DFT results

O_i in amorphous InGaZnO4 with a low mass density of 5.24 g/cm³, site of a peroxide dumbbell at defect charge 0, one O lying 2.11 Å from Zn and 2.21 Å from In, its partner 1.90 Å from Ga and 2.25 Å from In
functional: HISS
remark: a learned potential made the glass; not checked against measurements, and a related check on crystals missed; a single hole may be bound too weakly; one site in one model
effective electron correlation energy (U): -0.51 eV